DFT results

Task: estimate the B1WC result for orthorhombic C6H18AlCl3N2 [Pnma] (+2% uniaxial deformation along [100], cell otherwise fixed).
Answer: calculated E_g (direct) 7.341 eV

Q: What does vdW-DF give for Ag6PO5Br [F-43m]?
A: The density of electronic states g(E) within roughly 0.4 eV on either side of the Fermi level is 0.471 states/eV per atom.

Q: What does r2SCAN meta-GGA give for tetragonal lanthanum cobalt oxide (LaCoO3) [P4/mbm] (remark: doubtful: the run may have ended in a false, metastable or unconverged electronic or spin state)?
A: The density of electronic states g(E) within roughly 0.2 eV on either side of the Fermi level is 0.621 states/eV per atom and the spin polarization near the Fermi level is -72.45 %.

Q: What does HSE06 hybrid DFT give for HgZn3S2Se2 [R3m] (+1% biaxial strain in the (0001) plane)?
A: The calculated E_g (direct) is 1.173 eV, the total energy per atom referenced to zero strain is 1.472 meV/atom and the average in-plane stress (σ_xx + σ_yy)/2 (tensile > 0) is 1.135 GPa.

Task: estimate the r2SCAN+D3(BJ) result for C5H4N2Se2 [P21/m] (-1% biaxial strain in the (010) plane).
Answer: largest H–ligand distance in the first coordination shell 1.085 Å and ε_zz (z normal to the (010) plane) 0.513 %

Task: estimate the r2SCAN meta-GGA result for monoclinic HfNb3Si2Ge2 [Pm] (applied [001]–[010] shear of +3.6%).
Answer: density of electronic states g(E) within roughly 0.2 eV on either side of the Fermi level 0.518 states/eV per atom, total energy per atom referenced to zero strain 8.213 meV/atom and shear stress σ_s 4.493 GPa

Q: What does HSE06 hybrid DFT give for rutile tungsten dioxide [P42/mnm] (+1% (100) biaxial strain) (remark: doubtful: the run may have ended in a false, metastable or unconverged electronic or spin state)?
A: The density of electronic states g(E) within roughly 0.2 eV on either side of the Fermi level is 0.168 states/eV per atom.

Q: What does DFT (PBEsol) give for Ti3Mo2C2N3 [R3m] (at 16 GPa)?
A: The volume is 9 Å^3/atom.